am-Ga2O3, Ga atom (bonded to 5 O; 3.91 Å from the defect) at an O vacancy (charge 0; the missing O was bonded to 2 Ga; nearest metals Ga at 1.3 Å, Ga at 1.6 Å, Ga at 3.0 Å, Ga at 3.5 Å and Ga at 3.7 Å); HSE06 on r²SCAN geometries (remark: such values missed their lab check; a learned potential made the glass; includes a lasting rearrangement of the glass); ⁷¹Ga quadrupole coupling constant (C_Q): 15.0 MHz
low-density amorphous InGaZnO4 (5.53 g/cm³), Ga atom (bonded to 5 O at 1.84 to 2.27 Å), defect-free, quenched sample 1; r²SCAN (remark: such values missed their lab check; a learned potential made the glass); ⁷¹Ga quadrupole coupling constant (C_Q): -20.7 MHz; asymmetry parameter of the nuclear quadrupole interaction: 0.56
amorphous In-Ga-Zn oxide (In:Ga:Zn = 1:3:2), Ga atom (bonded to 4 O at 1.81 to 1.89 Å) (the higher in coupling of 2 such), defect-free, quenched sample 7; r²SCAN (remark: such values missed their lab check; a learned potential made the glass; the sign means little, as η is near 1); ⁷¹Ga quadrupole coupling constant (C_Q): 14.1 MHz; asymmetry parameter of the nuclear quadrupole interaction: 0.93
amorphous multicomponent oxide with In, Ga and Zn cations in a mole ratio of 1:1:4, Ga atom (bonded to 4 O; 3.13 Å from the defect) at an O vacancy holding one H (charge -1; as H on metal; the missing O was bonded to 1 In, 1 Ga and 2 Zn; nearest metals Zn at 1.6 Å, In at 1.6 Å, Zn at 2.1 Å, Zn at 2.4 Å and Ga at 2.9 Å); HSE06 on r²SCAN geometries (remark: such values missed their lab check; a learned potential made the glass; it may ionize in a larger cell; metals trap two of the electrons, and in HSE06 such forms are almost never as stable as charge +1); ⁷¹Ga quadrupole coupling constant (C_Q): 8.0 MHz
non-crystalline In-Ga oxide of metal composition In:Ga = 1:1, Ga atom (bonded to 5 O; 3.68 Å from the defect) at interstitial H (charge -1; as a hydroxyl; nearest metals Ga at 2.5 Å, In at 2.6 Å, Ga at 2.8 Å, In at 3.2 Å and In at 3.3 Å); LAK on r²SCAN geometries (remark: such values missed their lab check; a learned potential made the glass; metals trap two of the electrons, and in HSE06 such forms are almost never as stable as charge +1); ⁷¹Ga quadrupole coupling constant (C_Q): 16.8 MHz
non-crystalline Ga-Zn oxide of metal composition Ga:Zn = 1:2, Ga atom (bonded to 4 O; 3.57 Å from the defect) at an O vacancy (charge 0; the missing O was bonded to 2 Ga and 2 Zn; nearest metals Ga at 1.6 Å, Ga at 1.7 Å, Zn at 2.6 Å, Zn at 2.8 Å and Zn at 3.3 Å); HSE06 on r²SCAN geometries (remark: such values missed their lab check; a learned potential made the glass; includes a lasting rearrangement of the glass); ⁷¹Ga quadrupole coupling constant (C_Q): 19.1 MHz
non-crystalline Ga-Zn oxide of metal composition Ga:Zn = 5:1, Ga atom (bonded to 4 O at 1.85 to 1.88 Å), defect-free, quenched sample 2; LAK on r²SCAN geometries (remark: such values missed their lab check; a learned potential made the glass); ⁷¹Ga quadrupole coupling constant (C_Q): 14.5 MHz
non-crystalline Ga-Zn oxide of metal composition Ga:Zn = 2:1, Ga atom (bonded to 5 O; 2.52 Å from the defect) at an O vacancy (charge +2; the missing O was bonded to 3 Ga; nearest metals Ga at 2.4 Å, Ga at 2.5 Å, Ga at 2.6 Å, Ga at 2.8 Å and Zn at 3.0 Å); HSE06 on r²SCAN geometries (remark: such values missed their lab check; a learned potential made the glass; includes a lasting rearrangement of the glass); ⁷¹Ga quadrupole coupling constant (C_Q): 25.6 MHz